A Ga$_{As}$-Te$_{As}$ pair in zinc-blende GaAs (charge 0, spin 1/2, about Cs symmetry, nucleus: As with 4 Ga at 2.46 to 2.47 Å, 3.99 Å from the atom with the most spin) was studied in PBEsol on HSE06 geometries, where its eQV_zz/h at the ⁷⁵As nucleus equals 17.8 MHz and its net spin within the atom's Voronoi cell equals 0.059 electrons.